{"compound": "InGaZnO4 (amorphous)", "system": "O atom (bonded to 1 In, 1 Ga and 2 Zn; 2.66 Å from the defect) at interstitial H (charge -1; as H on metal; nearest metals Zn at 1.7 Å, In at 1.8 Å, Ga at 2.9 Å, Zn at 3.0 Å and In at 3.2 Å)", "method": "DFT (r2SCAN)", "remark": "not checked against measurements; a learned potential made the glass; usually not the lowest form at this charge; includes a lasting rearrangement of the glass; without the cell's charged background, about 0.2 eV higher per unit of positive charge; with the core hole its sign may differ", "O 1s binding energy shift in the initial-state approximation, relative to the O mean in the pristine film [eV]": -0.33, "defect-induced initial-state shift in the O 1s binding energy of the same atom [eV]": -0.08}